Simulation summary

| Formula | Space group | Case | Theory | Remark | Result |
|---|---|---|---|---|---|
| polar Pca2₁ phase of ZrO₂ with 12.5 cat.% Eu and compensating vacancies on 3.12% of O sites | - | stress-free, one quasi-random Zr28Eu4O62 cell, single domain, axis 1 the long one and 3 along the polarization as counted from fluorite | r2SCAN+rVV10 | not checked against measurements; a more distorted form of the stress-free polar phase is lower; functionals disagree widely | 33 component of the piezoelectric strain tensor d -2.5 pm/V; d33,f with in-plane substrate clamping, along c -2.91 pm/V |
| amorphous oxide of Ga and Zn in the atomic ratio 1:1 | - | Zn atom (bonded to 5 O at 1.98 to 2.35 Å), defect-free, quenched sample 5 | DFT-r2SCAN | such values missed their lab check; a learned potential made the glass | QCC C_Q for Zn-67 -22.8 MHz; EFG asymmetry parameter η 0.28 |
| initially bare Rh(111), after adsorbing 24.1 F per nm² | - | 0.75 nm² cell | r2SCAN+rVV10 | a rebuilt layer, which a real surface needn't reach; r2SCAN+rVV10's magnetism here may be an artefact | initial mean Bader charge on lifted surface Rh with 6 bonds to added F -0.05 e; mean Bader charge after the modification, lifted surface Rh bonded to 6 F of the added atoms 1.73 e; Rh–Rh distance prior to modification, averaged over the intact back bonds of a lifted surface Rh that ends up bound to 6 added F 2.679 Å; avg. d(Rh–Rh) of intact backbonds after modification (lifted surface Rh bound to 6 added F) 3.125 Å |
| substrate-free ultrathin film of anatase-type TiO₂ (parent space group I41/amd, (101) orientation, 6 cation layers) | - | 2×1 cell, bare, doped with 1 Ba for Ti and 1 O vacancy per 39 Å² cell, dopants in the middle layers | one-shot HSE06 on r2SCAN+rVV10 orbitals and geometries | not checked against measurements | solution energy (taking up rock-salt BaO and giving off rutile TiO2) 1.041 eV per Ba |
| O-adsorbed InP(110) (θ = 24.5 O/nm², initially adsorbate-free surface) | - | 1.47 nm² cell | HSE06//r2SCAN+rVV10 | a rebuilt layer, which a real surface needn't reach; r2SCAN+rVV10 missed its lab check on level shifts | vacuum-level shift ΔE_vac from the unmodified surface, with the slab-interior potential as reference 1.74 eV |
| an extra Rh atom in amorphous SrTiO3 | - | charge +3, Fermi level at mid-gap, mean over cells' lowest sites | r2SCAN+rVV10 on r2SCAN geometries | not checked against measurements; a learned potential made the glass | heat of solution relative to bulk Rh 2.07 eV; E_sol (ref. free Rh atom) -3.71 eV |
| amorphous multicomponent oxide with In, Ga and Zn cations in a mole ratio of 2:3:1 | - | Ga atom (with a share of the trapped electrons; neighbours O at 1.84, 1.88 and 1.89 Å; nearest metal In at 2.63 Å; 4.05 Å from the defect) at interstitial H (charge -1; as a hydroxyl; nearest metals Zn at 2.3 Å, Zn at 2.4 Å, Ga at 2.5 Å, Ga at 2.6 Å and Zn at 2.7 Å) | r2SCAN ΔSCF | not checked against measurements; a learned potential made the glass; metals trap two of the electrons, and in HSE06 such forms are almost never as stable as charge +1; without the cell's charged background, about 0.2 eV higher per unit of positive charge | XPS chemical shift ΔEb of the Ga 2p level relative to its mean in the defect-free film -0.53 eV |
| Aurivillius-phase SBT | Cmc2₁ | Au at an interstitial site | DFT-HSE06 | this charge state isn't settled | nearest-neighbour Au–O distance, charge state +5 1.97 Å; nearest-neighbour Au–O distance, charge state +3 1.96 Å; nearest-neighbour Au–O distance, charge state +1 1.99 Å; nearest-neighbour Au–O distance, charge state -1 2.60 Å |